Computed values

crystal, space group, system, functional, remark, result
CoRh6Pt, C2/m, -, r²SCAN, "metallic, and in good metals electrons carry most of the heat", bulk over shear modulus 2.00; longitudinal sound speed 5.74 km/s; transverse sound speed 3.14 km/s; mean sound speed 3.50 km/s; Debye temperature 436 K; minimum lattice thermal conductivity 1.2 W/(m K)
CaGaAs, Pnma, -, r²SCAN, -, permittivity at 633 nm (ε1) 20; permittivity at 633 nm (ε2) 13
BaNiGa6, P4/mmm, -, r²SCAN, -, plasma frequency 5.10 eV; rms Fermi velocity 8.59 ×10⁵ m/s; resistivity times mean free path 16.7 ×10⁻¹⁶ Ω m²; lowest plasma frequency 3.38 eV; highest plasma frequency 5.77 eV; resistivity times mean free path along best axis 13.2 ×10⁻¹⁶ Ω m²
GdHICl, P-3m1, -, r2SCAN+rVV10, -, net magnetic moment 0.0 μB per atom
Y8NSe4S3, R-3m, -, r²SCAN, -, nearest neighbours (Y–N) 2.50 Å; nearest neighbours (Y–S) 2.70 Å; nearest neighbours (Y–Se) 2.88 Å
Nb5Ir4Au, P4/mmm, -, r²SCAN, -, colour CIELAB (L*) 80; colour CIELAB (a*) -3; colour CIELAB (b*) -1; colour CIELAB (C*) 3
Ra2SrRuO6, Fm-3m, 99Ru Mössbauer spectrum, r²SCAN, -, isomer shift against Ru metal (Ru) 0.35 mm/s; quadrupole coupling (Ru) -0.50 mm/s; field gradient Vzz (Ru) -6.50 ×10²¹ V/m²; field gradient's asymmetry (Ru) 0.00
K3Bi2ScS6, C2/m, -, r2SCAN+rVV10 shifted to the HSE06 gap, -, refractive index at 589 nm (perpendicular to the ab plane) 2.57; refractive index at 589 nm (along a) 3.00; refractive index at 589 nm (along b) 3.01
La4FeAg, C2/c, -, r²SCAN, -, resistivity times mean free path along worst axis 37.3 ×10⁻¹⁶ Ω m²; spin polarisation of current 15 %
SrLaPd2In4, Amm2, -, r²SCAN, -, unscreened plasma energy of free electrons 3.60 eV; least unscreened plasma energy over polarisations 3.52 eV; lowest plasmon 11.69 eV; sunlight absorbed by an opaque piece 42 %; daylight through a 10 nm film 23 %; width of hyperbolic range 0.00 eV
YSCl, Pmmn, -, r2SCAN+rVV10 shifted to the HSE06 gap, -, onset of direct absorption at 1 per μm 4.37 eV; computed onset above band gap 0.46 eV; onset of direct absorption at 10 per μm 4.46 eV; direct absorption at 589 nm 0.00 per μm; efficiency of an ideal solar cell 0.5 μm thick by direct absorption 0.0 %
MgAgAs-type TiPtGe, -, -, r²SCAN, -, bulk modulus 167 GPa
Cr4OF11, C2, -, r2SCAN+U, -, hole mass (along [10−1]) 39 m_e
KCuCl4, P2_1/c, -, r2SCAN+rVV10, -, volume 25 Å³ per atom
C14H15NO2, Aea2, -, r2SCAN+rVV10, -, energy above hull 200 meV/atom; cohesive energy 4.92 eV/atom; density 1.34 g/cm³
Li2PdSb, F-43m, -, r²SCAN, -, unscreened plasma energy of free electrons 6.01 eV; lowest plasmon 2.13 eV; width of clear window above plasmon 0.56 eV; plasmonic quality −ε1/ε2 at 633 nm 2.1; sunlight absorbed by an opaque piece 36 %; daylight through a 10 nm film 88 %
CrIrPd2, P4/mmm, -, r²SCAN, -, states at the Fermi level per eV per atom of its element (Cr 3d) 0.99; states at the Fermi level per eV per atom of its element (Ir 5d) 1.50; states at the Fermi level per eV per atom of its element (Pd 4d) 0.71
Ca4Al6O12Te, I-43m, -, r²SCAN, -, quadrupole coupling size (Al) 3.77 MHz; highest NQR line (Al) 1.13 MHz; field gradient Vzz (O) 2.35 ×10²¹ V/m²; field gradient's asymmetry (O) 0.49; quadrupole coupling size (O) 1.45 MHz; highest NQR line (O) 0.418 MHz
CaZnIrO5, C2/c, -, r²SCAN, -, mean spins with what they induce (Ir) 2.72 μB
Ba4PdZn3, Pmm2, -, r²SCAN, -, colour CIELAB (L*) 79; colour CIELAB (a*) -1; colour CIELAB (b*) 18; colour CIELAB (C*) 18
NbNi9Si2, P4/mmm, -, r²SCAN, -, interband ε2 (0.5 eV) 29; interband ε2 (0.75 eV) 61; interband ε2 (1 eV) 52; interband ε2 (1.25 eV) 54; interband ε2 (1.5 eV) 53; interband ε2 (2 eV) 29
Cs2PtTeSe, Imm2, -, r2SCAN+rVV10, -, "electrons per atom (filled shells, Te 5p) 4.7; band centre from the valence band top (filled shells, Te 5p) -2.47 eV; electrons per atom (filled shells, Se 4p) 4.9; band centre from the valence band top (filled shells, Se 4p) -2.55 eV"
RbLiSeO4, P6_3, -, r²SCAN, -, r2SCAN gap without the coupling 4.85 eV
HfNiGa, P-62c, -, r²SCAN, -, quadrupole coupling size (Ga) 12.3 MHz; highest NQR line (Ga) 7.09 MHz